{"formula": "alpha-cristobalite SiO2 (101) surface carrying 4.9 × 10¹⁴ single silanols/cm²", "case": "band of the B-O stretch of O bonded to B and Hf (mixed with the B-O stretch of O bonded to B and Si; one mode per cell) at the reacting site after the step B-O-H* + Hf(NMe2)4 → B-O-Hf(NMe2)3* + HNMe2 (earlier: BCl3 binds at O-H and loses Cl as HCl, then H2O replaces the grafted group's Cl with OH, releasing HCl (twice)), 1.6 nm² cell", "xc": "rev-vdW-DF2", "remark": "such values missed their lab check in r2SCAN+rVV10; the product may have lower forms", "harmonic normal-mode frequency [cm⁻¹]": 1345}